Simulation summary

[Boltzmann equation in PET-MAD, on a structure that the potential relaxed and DFT didn't] SnMgAg2Te4 [No. 82], temperature: 300: proportion of lattice thermal conductivity due to interband phonon tunnelling at 300 K (Boltzmann transport, machine-learned interatomic potential) = 5.31 %, MLIP-BTE ratio of four-phonon to total scattering for heat-conducting modes at T = 300 K = 23.3 %, phonon mean free path at which the normalized cumulative κ_L reaches 0.5 (BTE with an MLFF, T = 300 K) = 68.1 nm, aa component of the lattice thermal conductivity tensor at 300 K (phonon Boltzmann equation, ML interatomic potential) = 1.34 W/m·K, b-axis lattice thermal conductivity at 300 K (machine-learned interatomic potential, phonon BTE) = 1.34 W/m·K, κ_L along c at 300 K (MLIP-BTE) = 1.28 W/m·K
[Boltzmann equation in PET-MAD, on a structure that the potential relaxed and DFT didn't] Mg4Zn5V6O24 [I-4], temperature: 300: proportion of lattice thermal conductivity due to interband phonon tunnelling at 300 K (Boltzmann transport, machine-learned interatomic potential) = 61.20 %, MLIP-BTE ratio of four-phonon to total scattering for heat-conducting modes at T = 300 K = 7.6 %, phonon mean free path at which the normalized cumulative κ_L reaches 0.5 (BTE with an MLFF, T = 300 K) = 4.1 nm, aa component of the lattice thermal conductivity tensor at 300 K (phonon Boltzmann equation, ML interatomic potential) = 1.45 W/m·K, b-axis lattice thermal conductivity at 300 K (machine-learned interatomic potential, phonon BTE) = 1.45 W/m·K, κ_L along c at 300 K (MLIP-BTE) = 0.93 W/m·K